Relaxed structures from a DFT study of Ge on Sb's site at the Sb core of the 90° Shockley partial in GaSb (F-43m)

They can include metastable forms and reference structures, such as a clean host or a free molecule. Learned potentials proposed many of the starting structures, and made any amorphous part.

The defect in the dipole's cell (Ga288GeSb287, charge +1), relaxed in r2SCAN:
576
Lattice="21.2393 -21.3152 0.0118 23.7565 21.3152 -0.032 0 0 17.3492" pbc="T T T"
Sb 22.113 -18.206 0.012
Ga 24.592 -17.309 0.012
Sb 24.481 -14.651 0.007
Sb 16.965 -14.641 0.008
Ga 19.473 -13.752 0.011
Ga 26.949 -13.718 0.002
Sb 11.88 -11.101 0.019
Sb 19.438 -11.088 0.008
Sb 26.916 -11.075 -0.001
Ga 21.947 -10.206 0.004
Sb 29.427 -7.563 -0.007
Sb 21.983 -7.544 0.005
Ga 24.491 -6.655 0
Ga 31.919 -6.695 0.013
Ga 9.309 -6.623 0.015
Ga 16.981 -6.647 -0.001
Sb 9.216 -3.954 0.017
Sb 24.616 -3.993 0
Sb 31.966 -4.048 0.004
Ga 4.149 -3.104 0.018
Ga 19.656 -3.109 -0.001
Sb 20.015 -0.46 -0.001
Ga 1.223 0.449 0.031
Sb 22.865 3.102 -0.006
Sb 38.337 3.055 -0.003
Sb 15.525 3.23 -0.001
Ga 33.081 3.891 0.047
Ga 25.392 4.005 -0.01
Ga 40.831 4.012 -0.013
Ga 18.003 4.054 -0.002
Sb 33.1 6.59 0.017
Sb 18.073 6.688 0.005
Sb 25.509 6.665 -0.004
Ga 28.032 7.542 -0.002
Ga 35.625 7.516 -0.011
Ga 20.558 7.562 -0.004
Sb 13.123 10.182 -0.017
Sb 20.579 10.211 0.001
Sb 28.069 10.209 -0.003
Ga 15.608 11.052 0.023
Ga 23.067 11.106 -0.008
Ga 30.586 11.095 0.01
Sb 23.025 13.765 -0.01
Sb 30.559 13.768 -0.005
Ga 18.051 14.574 -0.016
Ga 25.519 14.654 -0.012
Sb 25.407 17.315 -0.019
Ga 20.393 18.18 -0.02
Sb 3.766 -0.446 0.097
Ga 8.596 0.432 0.079
Sb 15.576 13.69 0.06
Ga 34.468 -3.256 0.184
Ga 14.954 0.669 0.333
Sb 34.977 -0.67 0.643
Ga 12.662 0.659 1.336
Sb 37.607 -0.658 1.904
Sb 13.23 -3.861 2.004
Sb 11.879 3.15 2.025
Sb 30.625 -11.1 2.145
Ga 13.174 -6.552 2.095
Ga 15.858 -3.047 2.141
Sb 31.105 -0.5 2.102
Sb 23.739 -0.445 2.146
Ga 26.295 0.453 2.079
Ga 42.498 0.467 2.134
Sb 26.647 3.102 2.148
Ga 29.221 3.954 2.148
Ga 7.031 4.055 2.121
Ga 14.294 4.141 2.132
Ga 9.417 7.587 2.101
Sb 21.646 17.29 2.148
Ga 24.118 18.192 2.147
Sb 18.377 -18.195 2.175
Ga 20.868 -17.296 2.181
Sb 20.742 -14.641 2.176
Sb 28.185 -14.621 2.152
Ga 15.649 -13.799 2.178
Ga 23.236 -13.756 2.172
Sb 15.648 -11.108 2.17
Sb 23.195 -11.099 2.169
Ga 33.126 -10.285 2.159
Ga 10.624 -10.167 2.191
Ga 18.17 -10.209 2.178
Ga 25.685 -10.203 2.17
Sb 33.112 -7.66 2.162
Sb 25.714 -7.55 2.168
Sb 10.636 -7.467 2.179
Sb 18.211 -7.535 2.185
Ga 20.738 -6.659 2.175
Ga 28.209 -6.672 2.159
Sb 5.455 -3.969 2.195
Sb 20.868 -3.993 2.182
Sb 28.307 -4.016 2.159
Ga 37.995 -3.271 2.163
Ga 30.805 -3.158 2.18
Ga 23.396 -3.096 2.165
Ga 7.966 -3.025 2.228
Sb 16.414 -0.429 2.242
Ga 18.907 0.446 2.2
Ga 5.077 0.457 2.247
Sb 4.591 3.102 2.17
Sb 19.157 3.103 2.171
Ga 36.925 3.851 2.162
Ga 21.655 3.997 2.166
Sb 29.303 6.633 2.157
Sb 36.881 6.563 2.153
Sb 21.771 6.655 2.166
Sb 14.353 6.753 2.17
Ga 31.847 7.496 2.199
Ga 16.85 7.56 2.173
Ga 24.271 7.557 2.164
Sb 16.853 10.195 2.187
Sb 24.31 10.219 2.165
Sb 31.871 10.194 2.176
Ga 19.333 11.085 2.17
Ga 26.816 11.111 2.163
Sb 19.288 13.733 2.168
Sb 26.79 13.777 2.16
Ga 21.764 14.635 2.159
Ga 29.3 14.678 2.167
Sb 23.765 20.853 2.155
Ga 35.588 -6.811 2.275
Sb 34.285 2.997 2.282
Sb 35.552 -4.182 2.376
Sb 7.668 -0.361 2.412
Ga 33.559 0.421 2.593
Sb 12.672 -0.378 3.87
Ga 12.075 -2.977 4.225
Sb 41.213 -0.466 4.244
Ga 29.879 0.44 4.228
Ga 38.63 0.444 4.193
Ga 10.676 4.101 4.224
Sb 22.119 -18.203 4.349
Ga 24.598 -17.305 4.35
Sb 16.962 -14.653 4.341
Sb 24.474 -14.654 4.342
Ga 19.472 -13.763 4.342
Ga 26.954 -13.768 4.336
Sb 19.441 -11.1 4.341
Sb 26.902 -11.12 4.334
Ga 29.387 -10.253 4.32
Ga 14.391 -10.162 4.328
Ga 21.949 -10.216 4.338
Sb 21.987 -7.555 4.337
Sb 29.381 -7.62 4.328
Sb 14.411 -7.467 4.302
Ga 31.883 -6.849 4.333
Ga 24.489 -6.657 4.334
Sb 31.88 -4.233 4.33
Sb 24.612 -4 4.33
Ga 19.623 -3.086 4.346
Ga 27.119 -3.11 4.325
Sb 27.389 -0.455 4.298
Ga 1.241 0.458 4.325
Sb 15.444 3.101 4.277
Sb 22.879 3.103 4.331
Sb 38.31 3.091 4.318
Sb 8.203 3.224 4.322
Ga 17.931 3.984 4.332
Ga 25.407 4 4.32
Ga 40.832 4 4.305
Sb 18.04 6.64 4.342
Sb 10.654 6.732 4.255
Sb 25.524 6.667 4.326
Ga 20.532 7.529 4.332
Ga 35.628 7.502 4.333
Ga 13.13 7.596 4.337
Ga 28.049 7.553 4.323
Sb 13.117 10.22 4.34
Sb 20.564 10.184 4.333
Sb 28.094 10.23 4.326
Ga 23.052 11.09 4.333
Ga 30.616 11.137 4.335
Sb 23.013 13.749 4.329
Sb 30.623 13.829 4.327
Ga 18.052 14.595 4.345
Ga 25.506 14.639 4.325
Sb 25.384 17.299 4.317
Ga 20.403 18.198 4.313
Sb 11.881 -11.111 4.353
Ga 16.956 -6.61 4.35
Ga 9.39 -6.504 4.356
Sb 39.209 -4.071 4.358
Sb 17.049 -3.935 4.361
Sb 9.413 -3.791 4.358
Ga 4.117 -3.118 4.35
Sb 3.752 -0.457 4.35
Sb 19.997 -0.439 4.42
Ga 15.157 0.429 4.391
Ga 22.55 0.45 4.354
Sb 30.441 3.057 4.352
Sb 33.093 6.586 4.402
Ga 15.62 11.032 4.367
Sb 15.599 13.66 4.408
Ga 34.29 -3.289 4.548
Ga 33.063 3.887 4.461
Ga 8.785 0.656 4.681
Sb 33.803 -0.695 5.066
Ga 11.07 0.645 5.69
Sb 31.15 -0.674 6.257
Sb 37.653 -0.509 6.435
Ga 42.483 0.454 6.414
Sb 11.826 3.135 6.373
Ga 9.427 7.574 6.443
Sb 18.351 -18.206 6.513
Ga 20.849 -17.309 6.516
Sb 20.731 -14.651 6.516
Sb 28.183 -14.612 6.521
Ga 23.227 -13.768 6.514
Ga 15.696 -13.747 6.51
Sb 15.67 -11.074 6.494
Sb 23.184 -11.11 6.511
Sb 30.629 -11.104 6.487
Ga 33.118 -10.252 6.521
Ga 10.624 -10.173 6.522
Ga 18.19 -10.198 6.507
Ga 25.675 -10.22 6.501
Sb 25.695 -7.57 6.505
Sb 33.108 -7.626 6.53
Sb 10.636 -7.474 6.521
Sb 18.228 -7.534 6.502
Ga 20.751 -6.658 6.504
Ga 28.19 -6.711 6.5
Ga 13.169 -6.556 6.491
Sb 28.256 -4.068 6.503
Sb 5.43 -4.001 6.509
Sb 20.881 -3.998 6.5
Sb 13.219 -3.862 6.478
Ga 30.748 -3.276 6.484
Ga 37.956 -3.174 6.51
Ga 7.929 -3.05 6.506
Ga 23.409 -3.102 6.501
Sb 23.761 -0.453 6.513
Ga 26.274 0.471 6.496
Sb 4.591 3.117 6.509
Sb 19.134 3.091 6.505
Sb 26.628 3.116 6.501
Ga 14.311 4.002 6.463
Ga 21.646 3.983 6.495
Ga 29.182 3.995 6.497
Ga 37.033 3.98 6.527
Ga 7.043 4.067 6.519
Sb 21.765 6.647 6.501
Sb 14.333 6.653 6.485
Sb 29.288 6.662 6.504
Sb 36.945 6.651 6.502
Ga 16.82 7.526 6.511
Ga 24.269 7.542 6.495
Ga 31.826 7.534 6.543
Sb 16.842 10.169 6.535
Sb 24.307 10.206 6.498
Sb 31.863 10.219 6.514
Ga 19.329 11.056 6.502
Ga 26.814 11.092 6.495
Sb 19.297 13.704 6.499
Sb 26.779 13.758 6.491
Ga 21.763 14.64 6.495
Ga 29.286 14.651 6.489
Sb 21.65 17.301 6.488
Ga 24.125 18.204 6.486
Sb 23.793 20.868 6.461
Ga 35.595 -6.798 6.584
Ga 15.813 -3.009 6.552
Sb 7.335 -0.433 6.612
Ga 18.683 0.449 6.579
Ga 4.854 0.455 6.555
Sb 34.516 3.051 6.637
Sb 35.558 -4.169 6.662
Sb 16.079 -0.349 6.734
Ga 35.224 0.474 6.976
Sb 11.065 -0.412 8.204
Ga 38.895 0.432 8.55
Sb 14.444 -7.515 8.639
Ga 11.721 -3.007 8.552
Sb 27.569 -0.459 8.597
Sb 41.38 -0.469 8.622
Ga 30.165 0.436 8.562
Sb 30.483 3.083 8.638
Ga 10.691 4.084 8.558
Sb 10.646 6.712 8.611
Ga 13.134 7.553 8.65
Sb 22.113 -18.206 8.686
Ga 24.592 -17.309 8.686
Sb 24.481 -14.651 8.682
Sb 16.966 -14.64 8.685
Ga 19.474 -13.751 8.687
Ga 26.95 -13.718 8.677
Sb 11.881 -11.1 8.695
Sb 19.439 -11.087 8.683
Sb 26.916 -11.075 8.674
Ga 14.402 -10.195 8.668
Ga 21.947 -10.206 8.679
Ga 29.41 -10.208 8.655
Sb 29.427 -7.563 8.67
Sb 21.983 -7.544 8.68
Ga 24.491 -6.656 8.676
Ga 31.92 -6.695 8.692
Ga 9.309 -6.622 8.69
Ga 16.981 -6.647 8.674
Sb 39.198 -4.103 8.658
Sb 9.216 -3.954 8.691
Sb 17.106 -3.983 8.668
Sb 24.614 -3.994 8.676
Sb 31.971 -4.047 8.697
Ga 4.15 -3.104 8.691
Ga 19.657 -3.109 8.674
Ga 27.126 -3.099 8.671
Sb 20.017 -0.46 8.675
Ga 1.224 0.45 8.704
Ga 22.533 0.453 8.659
Sb 8.267 3.111 8.658
Sb 22.865 3.102 8.67
Sb 38.338 3.059 8.685
Sb 15.525 3.23 8.673
Ga 25.391 4.005 8.669
Ga 40.833 4.013 8.665
Ga 18.003 4.054 8.673
Sb 33.101 6.592 8.701
Sb 18.073 6.688 8.68
Sb 25.508 6.665 8.671
Ga 28.032 7.542 8.675
Ga 35.626 7.518 8.671
Ga 20.559 7.562 8.67
Sb 13.124 10.182 8.659
Sb 20.579 10.211 8.675
Sb 28.069 10.209 8.672
Ga 15.608 11.053 8.703
Ga 23.067 11.106 8.666
Ga 30.586 11.095 8.684
Sb 23.025 13.764 8.664
Sb 30.559 13.768 8.668
Ga 18.052 14.572 8.659
Ga 25.519 14.654 8.661
Sb 25.407 17.315 8.655
Ga 20.395 18.179 8.659
Sb 3.767 -0.446 8.77
Ga 8.596 0.432 8.753
Ga 33.086 3.892 8.761
Sb 15.576 13.691 8.751
Ga 34.473 -3.244 8.884
Ga 14.954 0.669 9.007
Sb 34.955 -0.661 9.424
Ga 12.662 0.659 10.01
Sb 37.622 -0.667 10.587
Sb 13.23 -3.86 10.679
Sb 11.879 3.15 10.7
Sb 28.185 -14.62 10.827
Ga 23.236 -13.756 10.847
Sb 15.648 -11.108 10.845
Sb 23.195 -11.099 10.844
Sb 30.626 -11.098 10.82
Ga 33.127 -10.282 10.835
Ga 25.685 -10.203 10.846
Sb 33.114 -7.657 10.841
Sb 25.714 -7.551 10.844
Ga 28.209 -6.672 10.836
Ga 13.174 -6.551 10.77
Sb 28.307 -4.018 10.838
Ga 37.979 -3.285 10.844
Ga 23.397 -3.095 10.842
Ga 15.859 -3.047 10.816
Sb 31.15 -0.507 10.805
Sb 23.741 -0.445 10.824
Ga 26.298 0.453 10.772
Ga 42.506 0.468 10.813
Sb 4.592 3.103 10.844
Sb 19.157 3.103 10.845
Sb 26.648 3.102 10.825
Ga 36.909 3.848 10.848
Ga 21.655 3.997 10.841
Ga 29.222 3.957 10.839
Ga 7.032 4.056 10.795
Ga 14.294 4.141 10.806
Sb 29.302 6.636 10.835
Sb 36.882 6.562 10.831
Sb 21.771 6.655 10.84
Sb 14.353 6.753 10.844
Ga 9.418 7.588 10.776
Ga 16.851 7.558 10.849
Ga 24.27 7.557 10.84
Sb 24.31 10.22 10.839
Ga 19.334 11.084 10.844
Ga 26.816 11.112 10.838
Sb 19.289 13.732 10.843
Sb 26.79 13.778 10.834
Ga 21.765 14.634 10.834
Ga 29.3 14.679 10.84
Sb 21.649 17.289 10.825
Ga 24.12 18.192 10.821
Sb 23.771 20.853 10.83
Sb 18.379 -18.195 10.853
Ga 20.869 -17.295 10.856
Sb 20.743 -14.641 10.851
Ga 15.648 -13.798 10.854
Ga 10.624 -10.165 10.867
Ga 18.17 -10.209 10.854
Sb 10.636 -7.466 10.854
Sb 18.211 -7.534 10.86
Ga 20.738 -6.658 10.851
Sb 5.456 -3.968 10.868
Sb 20.868 -3.993 10.857
Ga 30.801 -3.153 10.874
Ga 7.966 -3.025 10.902
Sb 16.414 -0.429 10.916
Ga 18.907 0.446 10.875
Ga 5.077 0.457 10.921
Ga 31.845 7.503 10.877
Sb 16.854 10.193 10.864
Sb 31.87 10.2 10.851
Ga 35.581 -6.784 10.958
Sb 34.288 2.964 10.976
Sb 35.525 -4.154 11.099
Sb 7.668 -0.36 11.087
Ga 33.596 0.375 11.486
Sb 12.672 -0.378 12.544
Ga 12.075 -2.977 12.9
Sb 41.22 -0.467 12.918
Ga 29.912 0.414 12.934
Ga 38.639 0.436 12.871
Ga 10.677 4.101 12.899
Sb 10.654 6.732 12.93
Sb 22.121 -18.203 13.024
Ga 24.599 -17.304 13.025
Sb 16.962 -14.654 13.016
Sb 24.475 -14.653 13.017
Ga 19.471 -13.763 13.017
Ga 26.955 -13.766 13.011
Sb 11.882 -11.109 13.028
Sb 19.441 -11.1 13.015
Sb 26.904 -11.118 13.009
Ga 14.39 -10.161 13.003
Ga 21.949 -10.216 13.013
Ga 29.388 -10.247 12.995
Sb 21.988 -7.555 13.012
Sb 29.387 -7.614 13.003
Sb 14.411 -7.466 12.977
Ga 31.886 -6.831 13.007
Ga 24.49 -6.656 13.009
Ga 16.956 -6.609 13.025
Ga 9.39 -6.503 13.031
Sb 31.907 -4.219 13.007
Sb 39.209 -4.074 13.034
Sb 24.614 -3.999 13.006
Sb 17.049 -3.935 13.035
Sb 9.412 -3.79 13.032
Ga 4.118 -3.118 13.025
Ga 19.623 -3.086 13.022
Ga 27.12 -3.107 13.003
Sb 3.753 -0.457 13.026
Sb 27.41 -0.456 12.978
Ga 1.243 0.458 13.002
Ga 22.548 0.45 13.03
Sb 30.451 3.046 13.027
Sb 15.444 3.101 12.952
Sb 22.878 3.103 13.006
Sb 38.31 3.084 12.993
Sb 8.203 3.224 12.997
Ga 17.931 3.983 13.007
Ga 25.407 4 12.996
Ga 40.828 3.999 12.981
Sb 18.041 6.639 13.016
Sb 25.524 6.667 13.001
Ga 20.532 7.529 13.007
Ga 35.625 7.504 13.008
Ga 13.13 7.596 13.011
Ga 28.048 7.556 12.999
Sb 13.117 10.22 13.015
Sb 20.565 10.184 13.008
Sb 28.093 10.232 13.001
Ga 15.619 11.036 13.041
Ga 23.052 11.09 13.008
Ga 30.615 11.141 13.01
Sb 23.013 13.749 13.004
Sb 30.623 13.832 13.002
Ga 18.051 14.595 13.021
Ga 25.506 14.639 13
Sb 25.385 17.299 12.992
Ga 20.402 18.196 12.987
Sb 19.996 -0.438 13.095
Ga 15.157 0.429 13.066
Ga 33.071 3.895 13.138
Sb 33.091 6.591 13.075
Sb 15.596 13.664 13.081
Ga 34.258 -3.113 13.243
Ga 8.784 0.656 13.355
Ge 33.804 -0.714 13.743
Ga 11.069 0.644 14.365
Sb 31.292 -0.663 14.901
Sb 11.826 3.134 15.048
Ga 30.756 -3.234 15.139
Sb 37.634 -0.512 15.097
Ga 42.483 0.453 15.09
Ga 14.311 4.002 15.137
Ga 9.427 7.575 15.118
Sb 23.793 20.868 15.137
Sb 18.352 -18.207 15.186
Ga 20.849 -17.309 15.191
Sb 20.732 -14.651 15.19
Sb 28.183 -14.612 15.196
Ga 15.691 -13.751 15.183
Ga 23.228 -13.767 15.188
Sb 15.668 -11.077 15.168
Sb 23.186 -11.108 15.185
Sb 30.629 -11.103 15.161
Ga 33.118 -10.25 15.195
Ga 10.624 -10.172 15.196
Ga 18.188 -10.2 15.181
Ga 25.676 -10.216 15.175
Sb 25.701 -7.565 15.179
Sb 33.108 -7.625 15.201
Sb 10.636 -7.474 15.196
Sb 18.227 -7.535 15.176
Ga 35.589 -6.778 15.249
Ga 20.751 -6.659 15.179
Ga 28.195 -6.7 15.173
Ga 13.169 -6.556 15.166
Sb 28.271 -4.057 15.176
Sb 5.43 -4 15.184
Sb 20.881 -3.998 15.175
Sb 13.219 -3.862 15.153
Ga 37.946 -3.17 15.178
Ga 23.408 -3.101 15.176
Ga 7.929 -3.05 15.181
Ga 15.813 -3.009 15.227
Sb 23.762 -0.453 15.187
Ga 4.854 0.454 15.231
Ga 26.275 0.468 15.166
Sb 4.591 3.117 15.184
Sb 19.133 3.091 15.18
Sb 26.63 3.114 15.174
Ga 21.645 3.984 15.17
Ga 29.185 3.994 15.162
Ga 37.013 3.966 15.195
Ga 7.043 4.068 15.193
Sb 21.765 6.647 15.176
Sb 36.941 6.641 15.173
Sb 14.333 6.652 15.16
Sb 29.288 6.661 15.176
Ga 16.821 7.525 15.185
Ga 24.269 7.543 15.169
Ga 31.824 7.539 15.212
Sb 16.843 10.168 15.206
Sb 24.306 10.206 15.173
Sb 31.862 10.222 15.188
Ga 19.329 11.057 15.177
Ga 26.813 11.093 15.17
Sb 19.297 13.703 15.174
Sb 26.779 13.759 15.167
Ga 21.763 14.64 15.17
Ga 29.286 14.651 15.165
Sb 21.651 17.301 15.161
Ga 24.125 18.204 15.161
Sb 35.54 -4.15 15.299
Sb 7.335 -0.433 15.287
Ga 18.681 0.449 15.254
Sb 34.508 3.012 15.292
Sb 16.078 -0.349 15.409
Ga 35.132 0.384 15.473
Sb 11.066 -0.412 16.879
Ga 11.721 -3.008 17.227
Ga 30.185 0.415 17.153
Ga 38.881 0.427 17.208
Ga 10.691 4.083 17.233
Ga 14.401 -10.197 17.341
Ga 29.41 -10.208 17.329
Sb 14.444 -7.516 17.313
Sb 39.197 -4.102 17.323
Sb 17.106 -3.984 17.343
Ga 27.128 -3.095 17.337
Sb 27.578 -0.458 17.263
Sb 41.371 -0.469 17.293
Ga 22.531 0.453 17.33
Sb 8.267 3.11 17.333
Sb 30.482 3.07 17.301
Sb 10.646 6.712 17.285
Ga 13.134 7.553 17.324
